First-principles data

With r2SCAN+rVV10, we obtain for the etch step (*N)SiF3 + CF4(g) → *N(CF3) + SiF4(g) (CF4 breaking the last Si-N back bond; once the site has reacted with 2 HF) on amorphous Si₃N₄ with 4.3 × 10¹⁴ F/cm² and 4.3 × 10¹⁴ NH/cm² (initial coordination shell of the reacting Si: 3 F at 1.57, 1.58 and 1.58 Å plus 1 N at 1.67 Å, scissile bond 1.67 Å, supercell area 1.16 nm²) (remark: its edge-sharing tetrahedra may be unusually reactive; one patch of a glass that a learned potential made; one site of one small amorphous model; the surface is metastable, as it has a lower form) a computed electronic band gap of the thin slab model at the end of the step, including surface states, with any evolved gas removed of 4.28 eV.

With ωB97M-V//r2SCAN+rVV10, we obtain for the reaction Al* + F* + CH3SH(g) → Al(SCH3)* + HF(g) at a top Al atom (originally bonded to 3 F and 3 O) on fluorinated α-phase Al₂O₃(0001) with 10.2 F per square nanometre (after surface restructuring, in a cell of 1.37 nm²) (remark: not checked against measurements; the surface has many rebuilt forms, and lower ones may exist) a ligand-uptake reaction energy of -0.01 eV.

With binary-encounter-Bethe (BEB) theory on G0W0 levels//ωB97X-D3(BJ), we obtain for gaseous LuF (name: lutetium monofluoride) (remark: not checked against measurements) a σ_max (total electron-impact ionization) of 6.35 Å² and an E(σ_max) for electron-impact ionization of 77 eV.

With rev-vdW-DF2, we obtain for the reaction ZrCpCl* → Zr(Cp)* + Cl* on Si-terminated ZrSi2(021) (axes c < a < b) (remark: this method missed its lab check) a reaction barrier measured from the adsorbed reactant of 0.68 eV.